Calculated properties

When Ni3Sn4 (C2/m, No. 12) (Ni3Sn4 prototype, axes b < c < a, β = 105°, pulled along [100] with the remaining stresses relaxed to zero) is calculated with DFT (r2SCAN), the transverse strain ε⊥ orthogonal to [010] and the load under an applied tensile strain of 13.1% is -0.2 %, the transverse strain ε⊥ orthogonal to [010] and the load under an applied tensile strain of 13.8% is 0.2 %, the transverse strain ε⊥ orthogonal to [010] and the load under an applied tensile strain of 14.1% is 0.9 %, the transverse strain ε⊥ orthogonal to [010] and the load under an applied tensile strain of 14.4% is 4.3 % and the transverse strain ε⊥ orthogonal to [010] and the load under an applied tensile strain of 15% is 5.2 %.

When a surface O atom (bonded to H and Ta, and to Hf of the adsorbate; 0.9 Å below the adsorbate-free surface's top heavy atom) beside the adsorbed product of the step O-H* + O-Hf(NEtMe)3* → (O)2Hf(NEtMe)2* + HNEtMe (earlier: Hf(NEtMe)4 binds at O-H and loses NEtMe as HNEtMe) on am-Ta2O5 with a surface OH concentration of 4.7 per nm² (at a coverage of 0.79/nm²) is calculated with PBEsol ΔSCF on r2SCAN+rVV10 geometries (remark: its lab check passed, but had no case like this; one small patch, and a learned potential made the glass; the surface is metastable, as it has a lower form; the product may have lower forms), the O 1s BE (vs. E_vac of the adsorbate-free surface, one-point calibration to experiment) is 536.67 eV and the O 1s BE shift from the substrate signal is 1.33 eV.

When an In atom (bonded to 4 O at 2.08 to 2.16 Å and 1 N at 2.19 Å; bonded to the added N; 6.4 Å into the amorphous In3GaZn2O8 from the interface) at an O vacancy with added N (charge +1; 7.0 Å into the amorphous In3GaZn2O8 from the interface) in a stack of a-Al2O3 on a-In3GaZn2O8 is calculated with r2SCAN ΔSCF on HSE06 geometries (remark: atoms' shifts narrowly missed their lab check; one small model of the interface; includes a wider rearrangement of the stack), the In 3d chemical shift from the average binding energy in the bulk-like region of the amorphous In3GaZn2O8 in the absence of the defect is 0.06 eV.

We ran r2SCAN-D4//ωB97X-D3(BJ) on the gas-phase ion-pair formation e⁻ + HfF(NMe2) → HfF⁻ + NMe2⁺ (rearranged) + e⁻ (remark: not checked against measurements) and found that its thermochemical threshold Eth(0 K) is 9.37 eV.